Ti4Mo (I4/m)
functional: DFT-r2SCAN
lattice constant a: 7.247 Å
lattice constant c: 3.202 Å
density: 5.677 g/cm³
mean distance to the nearest neighbour: 2.661 Å

K2Na2TiTe4 (C222), (100) plane strained biaxially by +1%
functional: HISS
calculated band gap: 2.46 eV

BaSi6N8O (Imm2), under 9 GPa
functional: DFT-PBEsol
volume: 11.4 Å³/atom

KNa2ZnH5 (Immm)
functional: DFT-PBEsol
lowest optical phonon at the zone centre (negative if imaginary): 86.83 cm⁻¹
mean electronic relative permittivity: 4.479
long-wavelength refractive index (mean over directions): 2.116

LaNiSi2 (R-3m)
functional: optB86b-vdW
volume: 18.2 Å³/atom

WV3Si3Ge (Pm)
functional: DFT-PBEsol
bulk modulus: 189 GPa

KBiSe2 (R3m), under 6 GPa
functional: DFT-r2SCAN
static dielectric constant: 24.9

MgZn5O6 (P3m1)
functional: GW (G0W0 from HSE06)
calculated band gap: 3.43 eV

In5Sn (Cmmm)
functional: MACE-MPA-0 (machine-learned potential)
remark: doubtful: it relaxed to a cell whose proportions differ from the given one's by over 8%
shear modulus (Hill average): 3.65 GPa
Young's modulus (Hill average): 10.54 GPa
Poisson's ratio (Hill average): 0.444
longitudinal speed of sound in a polycrystal: 2.271 km/s
transverse speed of sound in a polycrystal: 0.721 km/s
elastic Debye temperature: 81.18 K

In5Al2Sb7 (R3m)
functional: DFT-HSE06
calculated smallest direct gap: 0.711 eV
hole mass (harmonic mean over directions): 0.100 m_e

MgLiCuSnS4 (I-4), (001) plane strained biaxially by +1%
functional: DFT-r2SCAN
volume: 21.4 Å³/atom

MoIr (Amm2)
functional: LAK
calculated band gap: 0.00 eV
expt.: MoIr (Pmma): band gap = 0 eV (a metal, no gap)

InYO2 (P63/mmc), on the lattice of InBiO2
functional: DFT-r2SCAN
density of states within about 0.2 eV of the Fermi level: 0.181 states/eV per atom

BAl4As4Sb (I-4m2), +4.5% shear strain between [100] and [001]
functional: DFT-PBEsol
energy relative to the unstrained cell: 6.720 meV/atom
shear stress: 2.174 GPa

CsYO2 (R-3m)
functional: DFT-r2SCAN
density: 5.677 g/cm³
mean distance to the nearest neighbour: 2.517 Å
lattice constant a: 3.537 Å
lattice constant c: 20.56 Å
mean distance from the Y site to its 6 nearest neighbours: 2.330 Å

TaNb5C3 (R3)
functional: DFT-HSE06
remark: doubtful: it includes the strain energy of another functional's geometry
formation energy: -0.69 eV/atom

ScAlGa (I4/mmm)
functional: DFT-PBEsol
elastic constant C33: 200.4 GPa
elastic constant C44: 32.10 GPa
Drude plasma energy (mean over directions): 4.277 eV
Drude plasma energy (in the basal plane): 4.388 eV
Drude plasma energy (along c): 4.044 eV
resistivity times mean free path, ρλ (mean over directions): 14.14 10⁻¹⁶ Ω m²

FePtCoNi5 (P4/mmm)
functional: PBEsol+DMFT
largest lasting moment of a d shell in the paramagnet: 2.562 μB
largest instantaneous moment of a d shell: 2.775 μB

Al4NAs3 (Amm2), +3% biaxial strain in the (010) plane
functional: DFT-HSE06
lowest optical phonon at the zone centre (negative if imaginary): -163.5 cm⁻¹

NaSe2F2 (C2/m)
functional: DFT-r2SCAN
mean distance from the Se site to its first shell of neighbours: 2.154 Å

CuTlI4 (I-4)
functional: DFT-PBEsol
bulk modulus: 9 GPa

Hf2Zr3MoN6 (P-62m)
functional: DFT (LDA)
density of states within about 0.4 eV of the Fermi level: 0.362 states/eV per atom

NbV3Au4 (I4/mmm)
functional: DFT-r2SCAN
remark: doubtful: the cells may be in different spin or electronic states, so their differences needn't come from the stated change
energy of mixing from NbAu and VAu in the P4/mmm structure: -65.34 meV/atom

TaVTi4Ga2 (I4/mmm), (001) plane strained biaxially by +1%
functional: DFT-r2SCAN
lattice constant a: 6.040 Å
lattice constant c: 7.065 Å
density: 7.252 g/cm³
mean distance to the nearest neighbour: 2.771 Å
shortest distance from Ga to its first shell of neighbours: 2.771 Å
longest distance from Ga to its first shell of neighbours: 3.020 Å

Lu2PdAg (P4/mmm), +0.5% strain applied along the [110] axis
functional: DFT-PBEsol
energy relative to the unstrained cell: 0.147 meV/atom
uniaxial stress, positive in tension: 0.514 GPa

Au2ZnSnSe3S (Cm)
functional: BEEF-vdW
volume: 26.8 Å³/atom

AuInS2 (R-3m)
functional: MACE-MPA-0 (machine-learned potential)
volume: 24.8 Å³/atom

PtSn (Pnma)
functional: revTPSS
calculated band gap: 0.00 eV
expt.: PtSn (B8_1, P63/mmc): band gap = 0 eV (a metal, no gap)

Cd5Se3Te2 (Imm2), (010) plane strained biaxially by -1.6%
functional: PET-OMAD-S+D3(BJ) (machine-learned potential)
lowest optical phonon at the zone centre (negative if imaginary): 26.18 cm⁻¹

Na2HgSiSe4 (I-42m)
functional: HISS
volume: 27.9 Å³/atom

RbPbIrH6 (P3m1), in the KPbIrH6 lattice
functional: DFT-HSE06
calculated smallest direct gap: 3.245 eV

Ga4Al4TeSe7 (P3m1)
functional: optPBE-vdW
electron effective mass: 0.15 m_e